Computed values

We ran GGA-PBEsol on trigonal PbZnS₂ (lead zinc sulfide) [No. 156] (on the lattice of PbCdS2) and found that its calculated bandgap is 1.07 eV.
We ran PBE+D3(BJ) on orthorhombic InB₃N₄ [No. 44] and found that its D_calc is 3.679 g/cm3, its avg. NN distance rNN is 1.525 Å, its lattice constant a is 2.687 Å, its length of lattice vector b is 13.34 Å, its unit-cell parameter c is 5.118 Å and its In-site bond length averaged over the 3 nearest neighbours is 1.887 Å.
We ran GGA-PBE on tetragonal LaScAl₂O₆ (lanthanum scandium aluminum oxide) [No. 121] and found that its calculated smallest direct gap is 3.150 eV.
We ran PET-OMat-S (machine-learned potential) on cubic lead titanate and found that its arithmetic mean of the Voigt and Reuss shear moduli is 89.18 GPa, its polycrystalline Young's modulus (Hill) is 227.7 GPa, its C11 is 277.3 GPa, its C12 is 116.2 GPa, its C44 is 95.48 GPa and its Poisson's ratio (Hill) is 0.277. In the lab, it shows a C11 of 234 GPa (cubic paraelectric, 783 K) and a C44 of 62 GPa (cubic paraelectric, 783 K). In the lab, PbTiO3 (P4mm) shows a Young's modulus of 81 GPa (298 K). In the lab, PbTiO3 (tetragonal perovskite, P4mm) shows a Poisson's ratio of 0.2.
When trigonal intermetallic Al₂Cu [No. 164] (+2% biaxial strain in the (0001) plane, other dimensions held) is calculated with EAM (force field), the strain-induced change in total energy is 9.645 meV/atom and the mean in-plane stress (negative in compression) is 5.270 GPa.
When monoclinic In₂GeSiO₇ [No. 8] (-1.5% biaxial strain in the (001) plane) is calculated with DFT-LDA, the direction-averaged hole mass mh (harmonic mean) is 2.093 m_0.
We ran GGA-PBE on tetragonal NdY₂O₄Cl [No. 123] and found that its D_calc is 4.916 g/cm3, its avg. NN distance rNN is 2.380 Å, its lattice constant a is 3.955 Å, its unit-cell parameter c is 9.104 Å and its Nd-site bond length averaged over the 8 nearest neighbours is 2.458 Å.
When rhombohedral Y₂Sc₂InN₅ (yttrium scandium indium nitride) [No. 160] (+1.5% biaxial strain in the (0001) plane) is calculated with PET-OMat-S+D3(BJ) (machine-learned potential), the strain-induced change in total energy is 6.993 meV/atom and the mean in-plane stress (negative in compression) is 5.684 GPa.